| Crystal | Space group | Method | E_f [eV per atom] |
|---|---|---|---|
| Cs2SrCdI6 | I4/m | r2SCAN+rVV10 | -1.50 |